{"formula": "AlPd", "sg": "P213, cubic", "case": "Cl interstitial defect", "xc": "r2SCAN + defect scattering theory", "remark": "not checked against measurements; a host atom left its site as it relaxed", "dilute-limit defect resistivity per at.% [μΩ cm per at.%]": 61.5}
{"formula": "gas-phase reaction AlH2Ph → AlH2 + Ph", "xc": "ωB97M(2)//PBE0-D3(BJ)", "remark": "not checked against measurements", "enthalpy of bond dissociation at 298 K [kJ mol⁻¹]": 398.2}
{"formula": "clean monoclinic HfO2(-111) surface", "case": "reaction Hf(OCH3)2* + CH3OH(g) → Hf(OCH3)3* + H* (on O) at a top Hf atom (originally bonded to 6 O), 1.31 nm² surface cell", "xc": "RPBE//r2SCAN+rVV10", "remark": "not checked against measurements; a state may be metastable", "ligand uptake energy (negative = exothermic) [eV]": -0.10}
{"formula": "polar orthorhombic (Pca21) ZrO2 with N on 3.12% of the anion sites and F on 3.12% of the anion sites", "case": "cell and ions relaxed to zero stress, Zr32O60N2F2 cell, single-domain state, 1 along the long axis, 3 along P measured from the fluorite phase", "xc": "r2SCAN meta-GGA", "remark": "not checked against measurements", "stiffness matrix element C11 [GPa]": 358, "stiffness matrix element C22 [GPa]": 386, "stiffness matrix element C33 [GPa]": 387, "stiffness matrix element C23 [GPa]": 130, "stiffness matrix element C13 [GPa]": 104, "stiffness matrix element C12 [GPa]": 137}
{"formula": "underdense amorphous InGaZnO4 of density 5.24 g/cm³", "case": "O atom (bonded to 1 In, 1 Ga and 1 Zn at 1.77 to 2.09 Å), no defects, quench #2", "xc": "LAK on r2SCAN geometries", "remark": "such values missed their lab check; a learned potential made the glass", "C_Q(¹⁷O) [MHz]": 4.06}
{"formula": "a Si dangling bond (backed by three C) with N in place of the Si near the interface of SiO2 on the polar faces of 4H-SiC", "case": "0.8 Å into the 4H-SiC from interface 1, the Si face, (0001), of 4H-SiC against SiO2", "xc": "HSE06 hybrid DFT", "remark": "one site in one model", "total spin magnetic moment (q = +2) [μB]": 0.00, "d(N–C), shortest bond of the N atom, q = +2 [angstrom]": 1.474, "IAO charge of the N atom, charge state +2 [e]": 0.10}
{"formula": "Li2PtIn", "sg": "F-43m", "case": "(110) top surface, current along [1-10], single crystal with fully diffuse surfaces", "xc": "r2SCAN + a Boltzmann size-effect model", "remark": "not checked against measurements; its bulk resistivity comes from a calculation that missed its lab check", "thin-film resistivity at 295 K and 5 nm thickness [μΩ cm]": 15.1, "thin-film resistivity at 295 K and 10 nm thickness [μΩ cm]": 12.1, "thin-film resistivity at 295 K and 20 nm thickness [μΩ cm]": 10.4}
{"formula": "InGaZnO4 (R3m) with H on 2.78% of the O sites (1.4×10²¹ cm⁻³)", "case": "crystal with Ga and Zn in separate layers, periodic array of neutral dopants, site beside 1 Ga and 3 Zn, at the undoped r2SCAN lattice, site symmetry m, no spin-orbit coupling", "xc": "TASK on r2SCAN geometries", "remark": "the same calculation in HSE06 missed its lab check", "optical effective mass along the c axis (undoped host, rigid bands, same electron concentration) [m0]": 0.557, "optical effective mass perpendicular to the c axis (undoped host, rigid bands, same electron concentration) [m0]": 0.444}
{"formula": "a-InGaO (In:Ga = 1:1)", "case": "In atom (bonded to 5 O at 2.05 to 2.19 Å) (the higher in coupling of 2 such), no defects, quench #3", "xc": "r2SCAN with semicore states", "remark": "such values missed their lab check, which had only other elements; a learned potential made the glass", "¹¹⁵In NQCC (C_Q) [MHz]": 289}
{"formula": "gaseous Ta(NtBu)(OH)2", "case": "name: (tert-butylimido)dihydroxotantalum", "xc": "ωB97M-V//ωB97X-D3(BJ)", "cation relaxation energy (E_relaxed − E_neutral geometry) [eV]": -0.51, "energy change on structural relaxation of the anion after vertical electron attachment [eV]": -0.06}
{"formula": "near-interface oxygen vacancy in a-SiO2/a-InGaZnO4", "case": "1.2 Å into the amorphous InGaZnO4 from interface 2, total charge +1, reaction: H in the O vacancy → the vacancy + H on a nearby anion", "xc": "r2SCAN meta-GGA", "remark": "one path at one site in one model; not checked against measurements", "forward barrier height [eV]": 1.00}
{"formula": "gaseous nBu", "case": "name: butyl radical", "xc": "B2GP-PLYP-D3(BJ)//ωB97X-D3(BJ)", "remark": "the ion is at best metastable", "AEA [eV]": -0.11}
{"formula": "wurtzite Zn0.67Mg0.33O with Ce on 2.08% of the cation sites and compensating vacancies on 2.08% of the cation sites", "case": "stress-free, one quasi-random Zn30Mg16CeO48 cell", "xc": "r2SCAN+rVV10", "effective coordination of O atoms": 3.9, "mean O bond length [angstrom]": 1.970}
{"formula": "a-Al2O3 with a surface OH coverage of 7.2 per nm²", "case": "reaction [C2F3O2]* + MoO2Cl2 → Cl* + [C2F3O2]MoO2Cl* at a full inhibitor layer of CF3COOH (bound by CF3COOH + OH* → C2O2F3* + H2O; 3.6 per nm²), A = 1.11 nm², P = 10 Pa", "xc": "transition-state theory on ωB97M-V//r2SCAN+rVV10", "remark": "not checked against measurements; a chelated product may be lower; one patch of a glass that a learned potential made; other bonds change too; the product can fall back, so it assumes a further step that takes 1 s; the slab has a lower form; with estimated vibrations", "log10 of the net rate per site in s⁻¹ at 250 °C, for this reaction in the absence of competing ones": -15.9, "log10 of the net rate per site in s⁻¹ at 400 °C, for this reaction in the absence of competing ones": -15.4, "log10 of the net rate per site in s⁻¹ at 550 °C, for this reaction in the absence of competing ones": -15.1}
{"formula": "bare TiN(100) surface", "case": "reaction [C5H7O2]* + Mo(NtBu)2(NMe2)2 → NMe2* + [C5H7O2]Mo(NtBu)2(NMe2)* (Mo(NtBu)2(NMe2)2 = bis(tert-butylimido)bis(dimethylamido)molybdenum) at a full inhibitor layer of acetylacetone (enol) (bound by Hacac → C5H7O2* + ½ H2; 3.4 per nm²), less one molecule per cell,, 1.78 nm² supercell", "xc": "rev-vdW-DF2//r2SCAN+rVV10", "remark": "not checked against measurements; other bonds change too", "reaction energy to the adsorbed products, relative to the separated reactants [eV]": 0.73}
{"formula": "amorphous SiO2 with 4.1 OH per nm²", "case": "reaction [CH2O3S]H* + RuO4 → [CH2O3S]ORuO2(OH)* at a full inhibitor layer of methanesulfonic acid (bound by MeSO3H + OH* → CH3SO3* + H2O; 3.4 per nm²), less one molecule per cell,, 1.45 nm² cell", "xc": "r2SCAN+rVV10", "remark": "not checked against measurements; an unconfirmed saddle; one patch of a glass that a learned potential made; the slab has a lower form", "saddle-point energy relative to the isolated reactants [eV]": 0.85, "activation barrier from the adsorbed state [eV]": 1.47}
{"formula": "polar orthorhombic (Pca21) Hf0.5Zr0.5O2 with N on 6.25% of the anion sites and compensating vacancies on 3.12% of the O sites", "case": "stress-free, one quasi-random Hf16Zr16O58N4 cell, single domain, axis 1 the long one and 3 along the polarization as counted from fluorite", "xc": "r2SCAN meta-GGA", "remark": "not checked against measurements; functionals disagree widely", "d33 [pm/V]": 0.4, "clamped-film piezoelectric coefficient d33,f along c [pm/V]": -0.63}
{"formula": "a free-standing (100) film of 8 cation layers cut from tetragonal (P42/nmc) HfO2", "case": "indexed on a 3.6 × 3.6 × 5.2 Å cell, with 1 HF taken up on each face per 37 Å² cell", "xc": "r2SCAN+rVV10", "remark": "not checked against measurements; it may have no barrier to the lower form; only metastable", "layer-averaged bond length for cation layer 1 (layer 1 outermost, both faces averaged) [angstrom]": 2.073, "layer-averaged bond length for cation layer 2 (layer 1 outermost, both faces averaged) [angstrom]": 2.152, "layer-averaged bond length for cation layer 3 (layer 1 outermost, both faces averaged) [angstrom]": 2.132, "layer-averaged bond length for cation layer 4 (layer 1 outermost, both faces averaged) [angstrom]": 2.139}
{"formula": "Cl atom loss from gaseous (SiCl3)2O to form SiCl3OSiCl2", "case": "parent molecule: hexachlorodisiloxane", "xc": "r2SCAN-D4//ωB97X-D3(BJ)", "remark": "not checked against measurements", "energy required to break the bond at T = 0 K [eV]": 4.68}
{"formula": "the reaction SiF2(CH3)2* → SiF(CH3)2* + F* on Ru(0001)", "xc": "RPBE//rev-vdW-DF2", "remark": "not checked against measurements", "reaction energy for separately adsorbed reactants and products [eV]": 0.85}
{"formula": "h-BN", "sg": "P63/mmc", "case": "O on N's site next to a vacancy of B, at the measured lattice, charge -2, atom: N with 3 B at 1.43 to 1.65 Å, 1.8 Å from the defect", "xc": "HSE06 ΔSCF on r2SCAN geometries", "remark": "such values missed their lab check", "N 1s binding energy shift with respect to the pristine bulk [eV]": -3.16}
{"formula": "gas-phase dissociation InEt2Cl⁻ → InEtCl⁻ + C2H5", "xc": "ωB97M-V//ωB97X-D3(BJ)", "remark": "not checked against measurements", "dissociation energy at 0 K [eV]": 1.22}
{"formula": "w-Al0.67Sc0.33N:B with B at 4.17% of cation sites", "case": "no applied stress, one SQS realization with cell contents Al30Sc16B2N48, uniformly poled (one domain)", "xc": "DFT-LDA", "remark": "not checked against measurements", "33 component of the piezoelectric stress tensor e [C m⁻²]": 3.13, "31 component of the piezoelectric stress tensor e [C m⁻²]": -0.85, "15 component of the piezoelectric stress tensor e [C m⁻²]": -0.24, "substrate-clamped piezoelectric coefficient (e31,f) [C m⁻²]": -3.19}
{"formula": "interstitial F at the metastable form of the Σ5 (310)[001] symmetric tilt grain boundary in θ-CuAl2", "case": "1 solute atom per 0.91 nm²", "xc": "r2SCAN meta-GGA", "remark": "not checked against measurements", "Δ(2γ_int) per solute atom in the Rice-Wang model, solute at its most stable site on either fracture surface (negative = embrittling) [eV]": -0.75, "areal change in separation energy caused by the solute, for the most favorable site on either fracture surface [J/m²]": -0.13, "FS segregation energy of the solute from an interstitial site in bulk CuAl2, minimum-energy site on either fracture surface (negative = bound) [eV]": -1.53}